Calculated properties

Q: What does harmonic transition-state theory on r²SCAN+rVV10//rev-vdW-DF2 give for the reaction Cu(Me-amd)* → Cu* + Me-amd* on Al-terminated θ-CuAl2(001) precovered with 16.4 H per nm² (1.46 nm² cell, Me-amd: N,N'-dimethylacetamidinate) (remark: the same calculation in rev-vdW-DF2 missed its lab check on clean surfaces' barriers; the saddle has no imaginary mode on a rigid slab; the surface itself rearranges; the layer rearranges into a higher form than its reference, and a lower one may exist; the search may have missed a lower arrangement of the layer; may include a further rebuilding of the surface; may be too fast, as any rise to the separated fragments isn't counted)?
A: The log10 of the reactive uptake coefficient at 300 °C, excluding site blocking by the layer is 0.0.

Task: estimate the LAK on r²SCAN geometries result for c-Si (Fd-3m) containing 1.5×10²¹ Be atoms per cm³ on lattice sites (3.12 at.%) (periodic charge-neutral doping, pristine r2SCAN lattice constants, SOC not included) (remark: not checked against measurements).
Answer: theoretical band gap of the pristine host 1.137 eV

Q: What does r²SCAN on r²SCAN+rVV10 geometries give for a free-standing (011) film of 8 cation layers cut from antipolar orthorhombic (Pbca) ZrO2 (indexed on a 10.1 × 5.3 × 5.1 Å cell, with 6 H2O taken up on each face per 74 Å² cell) (remark: not checked against measurements)?
A: The energy with respect to the bulk monoclinic (P21/c) phase and isolated H2O at 0 K is -7.6 meV per cation.

Q: What does ωB97M-V/SMD//B3LYP-D4 give for the aqueous Y(OH)F(H2O)-OY(OH)2(H2O) + HF + H3O⁺ reaction (Y–O cleavage, Y2O3 cluster model) (3 additional explicit water molecules, 1 M preassociated etchant, incoming ligand binds to the metal first) (remark: this method missed its lab check; the metal has fewer neighbors than in many solids, so may react far more easily than its film; the metal may hold too few waters; ωB97M-V's barriers on metals are below measured ones; forms with a further bridge, which can be much lower, were left out)?
A: The ΔE‡_elec(gas) contribution to ΔG‡ (25 °C) is 109.9 kJ mol⁻¹, the ΔΔG‡_solv (continuum model, 25 °C) is -64.5 kJ mol⁻¹, the ΔZPVE term in ΔG‡ (25 °C) is -1.1 kJ mol⁻¹, the ΔH_therm contribution to ΔG‡(25 °C) is -4.1 kJ mol⁻¹ and the activation entropy term −TΔS‡ at 25 °C is 6.1 kJ mol⁻¹.

Task: estimate the r²SCAN ΔSCF on r²SCAN+rVV10 geometries result for a surface O atom (bonded to Si, and to Hf of the adsorbate; 0.2 Å above the adsorbate-free surface's top heavy atom) beside reacted HfCp(NMe2)3 (turned into C11H24HfN3 (with H from the slab, on O)) on β-Si3N4(0001) surface with 6.0 OH and 6.0 NH groups per nm² (adsorbate coverage of 0.67 per nm²) (remark: its lab check passed, but had no case like this; the surface is metastable, as it has a lower form; other products may be lower).
Answer: O 1s core-level binding energy (CLBE, from the surface's pre-adsorption vacuum level, aligned to one measured peak) 535.51 eV

Task: estimate the DD-r²SCAN + one-dimensional multiphonon theory with HSE06 coupling result for Tc on Mg's site in MgO (space group Fm-3m) (net spin 2 μB at charge +3 and 3 μB at charge +2) (remark: other routes probably dominate; the repulsion is overstated; such values missed their lab check badly, and real capture can be far faster).
Answer: direct NMP hole capture cross section, 300 K, charge state +2 1.1e-24 cm²

Q: What does DFT-HSE06 give for Be on Ga's site next to interstitial F in wurtzite GaN (space group P63mc) (in its lowest form at each charge) (remark: not checked against measurements)?
A: The relaxation volume in charge state 0 is 3.1 Å^3, the biaxial strain coefficient of the formation energy, (001) plane, tensile strain positive, charge state q = 0 is -118 meV/%, the strain derivative of the defect formation energy for uniaxial stress along [100] (tensile strain positive), charge state 0, minimum over defect orientations is -85 meV/% and the dE_f/dε for uniaxial stress ∥ [100] (ε > 0 in tension, q = 0, max. over orientations) is 44 meV/%.

Q: What does RPBE ΔSCF on r²SCAN+rVV10 geometries give for a surface Si atom (bonded to 3 Co and 3 Si, and to F of the adsorbate; level with the adsorbate-free surface's top heavy atom; one of 2 alike) beside intact adsorbed TaF5 on bare CoSi2(111) slab whose topmost trilayer is Si–Co–Si (adsorbate coverage of 0.91 per nm²) (remark: its lab check passed, but had no case like this; partly dissociated, with a bond stretched by over 18%)?
A: The binding energy of the Si 2p3/2 photoemission line (zero at the Fermi level, calibrated using one measured line) is 99.95 eV and the Si 2p3/2 core-level shift with respect to the substrate line is 0.46 eV.

Q: What does r²SCAN on HSE06 geometries give for nitrogen in an interstitial position (N_i) in InGaZnO4 (space group P2/m, No. 10) (Ga and Zn ordered in rows, charge 0, spin 1/2, about Cs symmetry, nucleus: In with 6 O at 2.11 to 2.26 Å, 2.93 Å from the atom with the most spin, mean of 2 alike) (remark: the isotropic part lacks core polarization)?
A: The Fermi contact hyperfine parameter a of ¹¹⁵In is 151 MHz and the ¹¹⁵In anisotropic HF coupling A_aniso (A∥ = A_iso + 2A_aniso) is 8.09 MHz.

Task: estimate the RPBE//rev-vdW-DF2 result for the reaction Ru(Me-amd)2(CO)2* → Ru(Me-amd)2(CO)* + CO* on Ru(0001) precovered with 1.9 Me-amd per nm² (1.59 nm² cell, Me-amd: N,N'-dimethylacetamidinate) (remark: no saddle, as the path falls straight to the products).
Answer: energy of the highest point on the proposed path relative to the gas-phase reactant 2.12 eV

Task: estimate the PBEsol on HSE06 geometries result for Y on Si's site in zinc-blende SiGe (space group F-43m) (an ordered alloy, charge 0, spin 1/2, about Cs symmetry, nucleus: Ge with 3 Si at 2.37 to 2.39 Å and 1 Y at 2.82 Å, part of the defect and with the most spin) (remark: sensitive to the k-mesh; rough, as it's sensitive to the k-mesh; the isotropic part lacks core polarization).
Answer: a_iso(⁷³Ge) -46.1 MHz and ⁷³Ge axial hyperfine parameter b (defined by A∥ = a + 2b) -7.95 MHz

Q: What does DFT-r2SCAN give for Cl on O's site in amorphous In-Ga-Zn oxide (In:Ga:Zn = 4:2:3) (at an O site originally bonded to In at 2.10 Å, In at 2.11 Å, In at 2.18 Å) (remark: a learned potential made the glass; not checked against measurements; one site in one model; may include the glass's own relaxation; includes a lasting rearrangement of the glass; in a larger cell the conduction band may take its electrons)?
A: The E_CBM - E(+/−) is -1.11 eV.